DFT results

Task: estimate the DFT (r2SCAN) result for Ga<sub>2</sub>ZnSe<sub>2</sub>S<sub>2</sub> (C2).
Answer: average phonon frequency of the Zn atoms 144 cm^-1, average phonon frequency of the Ga atoms 181 cm^-1, average phonon frequency of the Se atoms 159 cm^-1 and average phonon frequency of the S atoms 262 cm^-1

Q: What does PBEsol+SOC give for Al<sub>6</sub>AuCuY<sub>2</sub> (P4mm)?
A: The free-carrier plasma frequency is 4.0 eV, the root-mean-square Fermi velocity is 0.66 ×10⁶ m/s, the Allen–Dynes logarithmically averaged phonon energy is 15 meV, the ħω̄_2 is 22 meV, the Eliashberg function moment 2∫ω α²F(ω) dω is 120 meV² and the energy below which phonons contribute 50% of the EPC constant λ is 14 meV.

Task: estimate the DFT (r2SCAN) result for Ba<sub>7</sub>GeB<sub>6</sub>O<sub>18</sub> (R-3) (300 K).
Answer: cubic anharmonicity of the forces at classical thermal amplitudes as a percentage of the harmonic term 14, percentage share of four-phonon interactions in the scattering of heat-conducting phonons 12 and percentage of κ<sub>lat</sub> carried by phonon coherences 26

Task: estimate the DFT (r2SCAN) result for In<sub>2</sub>MgN<sub>2</sub> (R-3m).
Answer: rms vibrational amplitude of magnesium along a single axis at T = 0 K 0.056 Å, rms vibrational amplitude of indium along a single axis at T = 0 K 0.034 Å and rms vibrational amplitude of nitrogen along a single axis at T = 0 K 0.055 Å